Simulation summary

- Hf2TiO6 (hafnium titanium oxide) [#136], neutral Hf vacancy, Hf-rich chemical potentials: r2SCAN unrelaxed defect formation energy 18.95 eV, Δμ_tot 2 μ_B
- monticellite (CaMgSiO4) [Pnma], neutral Ca vacancy, Ca-rich: r2SCAN unrelaxed defect formation energy 12.06 eV
- BiCuO3 [Pnma], neutral Bi vacancy, Bi-rich: r2SCAN unrelaxed defect formation energy 8.46 eV
- SrY2Si3O10 [P21/m], neutral Y vacancy, Y-rich: r2SCAN unrelaxed defect formation energy 16.80 eV